First-principles data

We ran DFT-r2SCAN on SrAl3Ge in I4mm and found that its electronic DOS at the Fermi energy is 0.49 per eV per atom.
We ran DFT-r2SCAN on Cs4KMg3F12 in Im-3m and found that its electronic DOS at the Fermi energy is 0.89 per eV per atom.
We ran DFT-r2SCAN on CaMg2Rh2 in P4/mbm and found that its electronic DOS at the Fermi energy is 0.30 per eV per atom.
We ran DFT-r2SCAN on Y2Sc4In3C3 in C2/c, #15 and found that its electronic DOS at the Fermi energy is 0.50 per eV per atom.
When V2FePd in P4/mmm, #123 is calculated with DFT-r2SCAN, the electronic DOS at the Fermi energy is 0.76 per eV per atom.
We ran DFT-r2SCAN on Y3Pd4Zn2 in C2/m, #12 and found that its electronic DOS at the Fermi energy is 0.56 per eV per atom.
When Sr2CaMg6 in P6/mmm, #191 is calculated with DFT-r2SCAN, the electronic DOS at the Fermi energy is 0.81 per eV per atom.
We ran DFT-r2SCAN on BaYMg2Au4 in R-3m, #166 and found that its electronic DOS at the Fermi energy is 0.49 per eV per atom.
We ran DFT-r2SCAN on BaYAuSi3 in Fmmm, #69 and found that its electronic DOS at the Fermi energy is 0.41 per eV per atom.
We ran DFT-r2SCAN on Ca2ZnAl7 in P-4m2, #115 and found that its electronic DOS at the Fermi energy is 0.22 per eV per atom.
When V12IrGe3 in Pmmm, #47 is calculated with DFT-r2SCAN, the electronic DOS at the Fermi energy is 1.06 per eV per atom.
When La6Co2Ga in Immm, #71 is calculated with DFT-r2SCAN, the electronic DOS at the Fermi energy is 0.91 per eV per atom.